Calculated properties

1. AlBeGeN3 [Cmc21], B_Ge defect: r2SCAN, against HSE06's band edges boron acceptor depth relative to the valence band edge 0.88 eV, deepest defect energy level (above the VBM or below the CBM, whichever is closer) 0.88 eV